RhRu₃(100) slab (space group Imm2, No. 44), 4.0 Å thick film / HSE06 hybrid DFT / work function 4.47 eV
Zr6InC (space group R-3), (11-20) surface, 12.8 Å film / r2SCAN+SOC / work function 3.47 eV
CuFeO (space group P4/nmm, No. 129), nanosheet, 1-layer / r2SCAN+rVV10 (remark: not the ground state) / work function 4.26 eV
Ge₂Mo₂Si₈W₃(110) slab (space group C2/m, No. 12), 7.8 Å thick film / OFR2 / work function 4.45 eV
AlTi₅Zn₂(100) slab (space group I4/mmm, No. 139), 7.9 Å thick film / r2SCAN meta-GGA / work function 3.94 eV
F₂Fe₂OSe₂Sr₂(100) slab (space group I4/mmm, No. 139), 6.0 Å thick film / HSEsol (remark: doubtful: the result may owe much to the strain of another method's geometry) / work function 3.76 eV
AlGaPtSc(010) slab (space group Cmc2₁, No. 36), 9.7 Å thick film / HISS / work function 3.47 eV
MoPd₇(100) slab (space group I4/mmm, No. 139), 3.9 Å thick film / HSE06 hybrid DFT (remark: doubtful) / work function 4.93 eV